First-principles data

shorted Al₀.₇₅Y₀.₂₅N thin-film capacitor (wurtzite structure, (0001) orientation) with ZrB₂(0001) electrodes terminated by boron, t = 8 cation planes, ordered alloy with the scarcer cation in zigzag chains, ZrB₂ (AlB₂ structure) with in-plane lattice set to the film's, abrupt interfaces, single ferroelectric domain, plane index counted from the interface P is directed away from by r2SCAN+rVV10 (remark: not checked against measurements; the electrode is strained by up to 5.6%) => PDOS of cation plane 1 at the Fermi level 0.0094 per eV per cation, PDOS of cation plane 2 at the Fermi level 0.00047 per eV per cation, PDOS of cation plane 3 at the Fermi level 4.7e-05 per eV per cation, PDOS of cation plane 4 at the Fermi level 2.2e-05 per eV per cation, PDOS of cation plane 5 at the Fermi level 9.7e-05 per eV per cation, PDOS of cation plane 6 at the Fermi level 0.00048 per eV per cation
short-circuited TiN(111)/HfO₂(001)/TiN(111) capacitor with a polar Pca2_1 film and Ti-terminated electrodes, 8 cation planes thick, rock-salt TiN strained to fit the film, abrupt single-domain model, polarization counted from cubic fluorite, with 1/2 O removed and 1/2 F added for each outermost cation at its top interface, polarized toward the top interface, planes counted from the interface that the polarization points away from by r2SCAN+rVV10 (remark: not checked against measurements) => PDOS of cation plane 1 at the Fermi level 0.24 per eV per cation, PDOS of cation plane 2 at the Fermi level 0.011 per eV per cation, PDOS of cation plane 3 at the Fermi level 0.0014 per eV per cation, PDOS of cation plane 4 at the Fermi level 0.00014 per eV per cation, PDOS of cation plane 5 at the Fermi level 0.00024 per eV per cation, PDOS of cation plane 6 at the Fermi level 0.0033 per eV per cation
short-circuited TiN(111)/ZrO₂(001)/TiN(111) capacitor with a polar Pca2_1 film and Ti-terminated electrodes, 8 cation planes thick, rock-salt TiN strained to fit the film, abrupt single-domain model, polarization counted from cubic fluorite, with 1/2 O removed for each outermost cation at its top interface, polarized away from the top interface, planes counted from the interface that the polarization points away from by r2SCAN+rVV10 (remark: not checked against measurements) => PDOS of cation plane 1 at the Fermi level 0.29 per eV per cation, PDOS of cation plane 2 at the Fermi level 0.023 per eV per cation, PDOS of cation plane 3 at the Fermi level 0.0032 per eV per cation, PDOS of cation plane 4 at the Fermi level 0.00047 per eV per cation, PDOS of cation plane 5 at the Fermi level 0.00097 per eV per cation, PDOS of cation plane 6 at the Fermi level 0.010 per eV per cation
short-circuited Ru(0001)/HfO₂(111)/Ru(0001) capacitor with a polar Pca2_1 film, 6 cation planes thick, hcp Ru strained to fit the film, abrupt single-domain model, polarization counted from cubic fluorite, with 1/2 O added for each outermost cation at its top interface, polarized away from the top interface, planes counted from the interface that the polarization points away from by r2SCAN+rVV10 (remark: not checked against measurements) => PDOS of cation plane 1 at the Fermi level 0.021 per eV per cation, PDOS of cation plane 2 at the Fermi level 0.0011 per eV per cation, PDOS of cation plane 3 at the Fermi level 8.2e-05 per eV per cation, PDOS of cation plane 4 at the Fermi level 0.00026 per eV per cation, PDOS of cation plane 5 at the Fermi level 0.0051 per eV per cation, PDOS of cation plane 6 at the Fermi level 0.11 per eV per cation
T-phase (P4mm) PbTiO₃ (001) layer between two grounded Pt (001) contacts, film of 17 cation planes ending in PbO, fcc Pt taking the film's in-plane lattice, abrupt single-domain model, one complete Ba layer replacing the outermost cations at the top interface, top interface at the head of P, planes counted from the tail-end interface by r2SCAN+rVV10 (remark: not checked against measurements) => PDOS of cation plane 1 at the Fermi level 0.11 per eV per cation, PDOS of cation plane 2 at the Fermi level 0.038 per eV per cation, PDOS of cation plane 3 at the Fermi level 0.0047 per eV per cation, PDOS of cation plane 4 at the Fermi level 0.0021 per eV per cation, PDOS of cation plane 5 at the Fermi level 0.00012 per eV per cation, PDOS of cation plane 6 at the Fermi level 0.00011 per eV per cation
a shorted capacitor of tetragonal (P4mm) PbZr0.5Ti0.5O3 (001) between Co-ended CoAl(001) electrodes, 17 cation planes thick, ending in PbO, ordered alloy, CsCl-type CoAl strained to fit the film, abrupt single-domain model, planes counted from the interface that the polarization points away from by r2SCAN+rVV10 (remark: not checked against measurements) => PDOS of cation plane 1 at the Fermi level 0.15 per eV per cation, PDOS of cation plane 2 at the Fermi level 0.032 per eV per cation, PDOS of cation plane 3 at the Fermi level 0.0076 per eV per cation, PDOS of cation plane 4 at the Fermi level 0.0013 per eV per cation, PDOS of cation plane 5 at the Fermi level 0.00031 per eV per cation, PDOS of cation plane 6 at the Fermi level 3.1e-05 per eV per cation
a shorted capacitor of tetragonal (P4mm) PbZr0.5Ti0.5O3 (001) between V(001) electrodes, 16 cation planes thick, ending in (Zr,Ti)O2 below and PbO above, ordered alloy, bcc V strained to fit the film, single domain, polarized toward the top interface, planes counted from the interface that the polarization points away from by r2SCAN+rVV10 (remark: not checked against measurements; the electrode is strained by up to 5.3%) => PDOS of cation plane 1 at the Fermi level 0.11 per eV per cation, PDOS of cation plane 2 at the Fermi level 0.0031 per eV per cation, PDOS of cation plane 3 at the Fermi level 0.0048 per eV per cation, PDOS of cation plane 4 at the Fermi level 0.00011 per eV per cation, PDOS of cation plane 5 at the Fermi level 0.00018 per eV per cation, PDOS of cation plane 6 at the Fermi level 4.9e-06 per eV per cation
a shorted capacitor of wurtzite Al0.86B0.14N (0001) between Ru(0001) electrodes, 8 cation planes thick, ordered alloy with zigzag chains of the rarer cation, hcp Ru strained to fit the film, single domain, planes counted from the interface that the polarization points away from by r2SCAN+rVV10 (remark: not checked against measurements; an interface reacted) => PDOS of cation plane 1 at the Fermi level 0.0089 per eV per cation, PDOS of cation plane 2 at the Fermi level 0.00081 per eV per cation, PDOS of cation plane 3 at the Fermi level 8.6e-05 per eV per cation, PDOS of cation plane 4 at the Fermi level 1.9e-05 per eV per cation, PDOS of cation plane 5 at the Fermi level 7.3e-05 per eV per cation, PDOS of cation plane 6 at the Fermi level 0.00060 per eV per cation
t-PbZr₀.₅Ti₀.₅O₃(001) (space group P4mm) between TiC(001) electrodes in short circuit, 17 cation planes thick, ending in PbO, ordered alloy, rock-salt TiC strained to fit the film, abrupt single-domain model, planes counted from the interface that the polarization points away from by r2SCAN+rVV10 (remark: not checked against measurements; the electrode is strained by up to 7.7%) => PDOS of cation plane 1 at the Fermi level 0.0044 per eV per cation, PDOS of cation plane 2 at the Fermi level 0.00052 per eV per cation, PDOS of cation plane 3 at the Fermi level 4.6e-05 per eV per cation, PDOS of cation plane 4 at the Fermi level 6.6e-06 per eV per cation, PDOS of cation plane 5 at the Fermi level 2.1e-06 per eV per cation, PDOS of cation plane 6 at the Fermi level 2.3e-07 per eV per cation
short-circuited W(110)/ZrO₂(001)/W(110) capacitor with a polar Pca2_1 film, 8 cation planes thick, bcc W strained to fit the film, abrupt single-domain model, polarization counted from cubic fluorite, with 1/2 O added for each outermost cation at its top interface, polarized toward the top interface, planes counted from the interface that the polarization points away from by r2SCAN+rVV10 (remark: not checked against measurements) => PDOS of cation plane 1 at the Fermi level 0.097 per eV per cation, PDOS of cation plane 2 at the Fermi level 0.0064 per eV per cation, PDOS of cation plane 3 at the Fermi level 0.00033 per eV per cation, PDOS of cation plane 4 at the Fermi level 2.7e-05 per eV per cation, PDOS of cation plane 5 at the Fermi level 3.2e-05 per eV per cation, PDOS of cation plane 6 at the Fermi level 0.00038 per eV per cation
short-circuited TiN(111)/Hf₀.₅Zr₀.₅O₂(001)/TiN(111) capacitor with a polar Pca2_1 film and Ti-terminated electrodes, 8 cation planes thick, ordered alloy, rock-salt TiN strained to fit the film, single domain, polarization counted from cubic fluorite, with Si in place of all the outermost cations at its top interface, polarized away from the top interface, planes counted from the interface that the polarization points away from by r2SCAN+rVV10 (remark: not checked against measurements; an interface reacted; the film became distorted at an interface) => PDOS of cation plane 1 at the Fermi level 0.023 per eV per cation, PDOS of cation plane 2 at the Fermi level 0.0058 per eV per cation, PDOS of cation plane 3 at the Fermi level 0.00046 per eV per cation, PDOS of cation plane 4 at the Fermi level 9.2e-05 per eV per cation, PDOS of cation plane 5 at the Fermi level 0.00065 per eV per cation, PDOS of cation plane 6 at the Fermi level 0.0099 per eV per cation
a shorted capacitor of polar (Pca21) Hf0.5Zr0.5O2 (001) between V-ended VN(111) electrodes, 8 cation planes thick, ordered alloy, rock-salt VN strained to fit the film, abrupt single-domain model, polarization counted from cubic fluorite, polarized from bottom to top, with one O moved from the film's outermost layer into the electrode at the bottom interface, one per 79 Å², neutral cell, planes counted from the interface that the polarization points away from by r2SCAN+rVV10 (remark: not checked against measurements; an electrode reconstructed; the defect may be spread over several sites) => PDOS of cation plane 1 at the Fermi level 0.084 per eV per cation, PDOS of cation plane 2 at the Fermi level 0.0044 per eV per cation, PDOS of cation plane 3 at the Fermi level 0.00038 per eV per cation, PDOS of cation plane 4 at the Fermi level 2.7e-05 per eV per cation, PDOS of cation plane 5 at the Fermi level 5.6e-05 per eV per cation, PDOS of cation plane 6 at the Fermi level 0.00067 per eV per cation